compound, space group, case, theory, remark, result
"F-covered Ag(100) at a coverage of 18.1 F atoms/nm², starting from the clean surface", -, "reaction HF(g) → F(surface) + 1/2 H2(g), surface unit cell of 1.33 nm²", r²SCAN+rVV10, "this method missed its lab check; a rebuilt layer, which a real surface needn't reach", mean ΔE_rxn from zero up to this coverage 0.15 eV
interstitial O in amorphous Ga-Zn oxide (Ga:Zn = 2:1), -, "at a site where it rests at charge 0 as a peroxide ion, with O bonded to Ga at 1.96 Å, Zn at 2.02 Å, and O bonded to Zn at 1.98 Å, Ga at 1.98 Å, Fermi level at the conduction band minimum, against ½O2", DFT (r2SCAN), "a learned potential made the glass; not checked against measurements, and a related check on crystals missed; a single hole may be bound too weakly; one site in one model; includes a lasting rearrangement of the glass", "defect formation energy, q = -1 -0.37 eV"
ligand exchange [Si(C2O4)2(OH)2]²⁻ + C2H2O4 → [Si(C2O4)3]²⁻ + 2 H2O in water, -, "ligand, in any protonation state: oxalate", ωB97M-V/SMD//B3LYP-D4 with 12 explicit outer waters, "not checked against measurements, and ωB97M-V/SMD's mean absolute error on binding constants is 2.5 log units", base-10 logarithm of the equilibrium constant at 25 °C 2.5; standard reaction Gibbs energy at 25 °C -14.2 kJ/mol
amorphous InGaZnO_x (In/Ga/Zn molar ratio 1/2/1), -, "Zn atom (bonded to 4 O at 1.90 to 2.04 Å), defect-free quenched configuration #6", LAK on r²SCAN geometries, such values missed their lab check; a learned potential made the glass, ⁶⁷Zn C_Q 25.0 MHz
a free-standing (10-11) film of 6 cation layers cut from hexagonal (P-3m1) La2O3, -, "indexed on a 3.9 × 3.9 × 6.1 Å cell, 2×1 cell, with 5 H2O taken up on each face per 55 Å² cell", one-shot HSE06 on r²SCAN+rVV10 orbitals and geometries, not checked against measurements; sensitive to the arrangement of H; the k-mesh can miss a band edge, ionisation energy (mean of both faces) 6.45 eV; Eea averaged over the two sides 0.93 eV; calculated band-gap energy (counting any surface states) 5.52 eV
hydroxylated (0001) surface of wurtzite ZnO with 5.6 bridging OH groups per nm², -, "surface Zn atom (bonded to 3 O, and to O of the adsorbate; 1.1 Å below the adsorbate-free surface's top heavy atom; one of 2 alike) beside the adsorbed product of the step OH* + AcOH → OAc* + H2O, at a coverage of 0.92/nm²", HSE06 ΔSCF on r²SCAN+rVV10 geometries, the slab has an unscreened polarization field; the slab's own field lowers the top's lines by roughly 0.2 eV against the substrate's; the product may have lower forms, ΔEB(Zn 2p3/2) relative to the substrate line 0.35 eV
cubic yttrium oxide, -, "Hf–Ge defect pair (HfY–GeY), charge -1, spin 1/2, on the Y site with 6 O at a mean 2.28 Å and the Y site with 6 O at a mean 2.28 Å, about C1 symmetry, nucleus: Y with 6 O at 2.20 to 2.35 Å, 3.42 Å from the atom with the most spin", hybrid DFT (HSE06), the isotropic part lacks core polarization, smallest-magnitude principal value of the ⁸⁹Y hyperfine tensor -7.47 MHz; ⁸⁹Y hyperfine A-tensor eigenvalue of second-largest magnitude -7.85 MHz; largest-magnitude principal value of the ⁸⁹Y hyperfine tensor -12.5 MHz
Ti2AlN, P63/mmc, "MAX-phase structure, in shear on (0001) along [2-1-10], other stresses relaxed", DFT (r2SCAN), -, τ_true(γ = 1.4%) 1.93 GPa; τ_true(γ = 3.5%) 4.77 GPa; τ_true(γ = 7%) 9.05 GPa; τ_true(γ = 10.5%) 12.4 GPa; τ_true(γ = 12.2%) 13.5 GPa; τ_true(γ = 14%) 14.3 GPa
MgZnSe2, P-4m2, "substitutional C impurity at the Zn site (CZn), ordered phase of the alloy", hybrid DFT (HSE06), the host's gap may be too narrow, (+/2+) CTL above the VBM 1.15 eV; (+/2+) CTL below the CBM 1.79 eV; (0/+) CTL above the VBM 1.76 eV; (0/+) CTL below the CBM 1.18 eV; (-/0) CTL above the VBM 2.12 eV; (-/0) CTL below the CBM 0.82 eV
NaCl, Fm-3m, "in tension along [110], other stresses relaxed", DFT (r2SCAN), past the first instability in r2SCAN, elastic strain energy per atom under a tensile strain of 28.7% 140.5 meV per atom; elastic strain energy per atom under a tensile strain of 30% 149.6 meV per atom; elastic strain energy per atom under a tensile strain of 32.5% 167.7 meV per atom; elastic strain energy per atom under a tensile strain of 35% 185.7 meV per atom; elastic strain energy per atom under a tensile strain of 37.5% 203.6 meV per atom
saddle point for B migration into the Si-terminated (021) surface of ZrSi2, -, "axes c < a < b, 1.6 B atoms/nm², between its most stable site on the surface and that up to 2.58 Å deep", rev-vdW-DF2, the saddle leads to a state with a displaced host atom, vertical offset of B above the highest atoms of the clean substrate -1.89 Å; distance from the boron atom to its nearest silicon neighbor 2.07 Å; distance from the boron atom to its nearest zirconium neighbor 2.55 Å; Bader effective charge of B -1.27 e
vacuum-separated Hf0.5Zr0.5O2 (110) slab containing 8 cation layers and constructed from the monoclinic structure (space group P21/c), -, "hafnium and zirconium occupying alternate planes, 1 HCl added to each face of the 38 Å² cell", r²SCAN+rVV10, not checked against measurements; sensitive to the arrangement of H, "average Bader charge on the cations of cation plane 7, counting from the surface of higher vacuum energy 2.67 e; average Bader charge on the cations of cation plane 8, counting from the surface of higher vacuum energy 2.61 e"
polar orthorhombic (Pca21) HfO2 with Sc on 3.12% of the cation sites and P on 3.12% of the cation sites, -, "stress-free, one quasi-random Hf30ScPO64 cell, single domain, axis 1 the long one and 3 along the polarization as counted from fluorite", r²SCAN+rVV10, not checked against measurements, second-order elastic constant C11 365 GPa; second-order elastic constant C22 383 GPa; second-order elastic constant C33 380 GPa; second-order elastic constant C23 134 GPa; second-order elastic constant C13 114 GPa; second-order elastic constant C12 141 GPa
plasma-free ALD of Ru metal on Ru(10-11) with bis(cyclopentadienyl)ruthenium(II) and H2O, -, "doses: 10 Pa for 2 s then 100 Pa for 10 s, with 5 s purges", a mean-field microkinetic model on rev-vdW-DF2 (worse than guessing on published processes), "this model missed its lab check; the model has no sink for the precursor's carbon, so any that stays limits growth; no growth of Ru, with solid C favoured; that may be false, as this functional puts deposition too far uphill", "net GPC (Ru, 100 °C) 0.00 atoms/nm²; net GPC (Ru, 200 °C) 0.00 atoms/nm²"
"transfer of one I atom from adsorbed cyclo[CH(SiI2)CHCHCHCH] to the surface, giving cyclo[CH(SiI)CHCHCHCH]*, on the silicon-terminated (110) facet of Mo5Si3", -, -, optB88-vdW//rev-vdW-DF2, "the same calculation in rev-vdW-DF2 missed its lab check; only an estimate, as no saddle converged", transition-state energy relative to the adsorbed reactant 0.20 eV
ScF3(100) (5-fold-coordinated site), -, "ligand transfer F* + BBr3 → Br* + BFBr2, which hands Br to a top Sc atom (originally bonded to 5 F), surface unit cell of 1.62 nm²", rev-vdW-DF2//r²SCAN+rVV10, not checked against measurements, "adsorption energy before reaction (negative if bound) -1.15 eV; reaction energy from the separated reactants to the separated products -0.56 eV; energy change from the separated reactants to the products as adsorbed, desorption not included -1.69 eV; energy of the desorbed gaseous product relative to its adsorbed state 1.12 eV"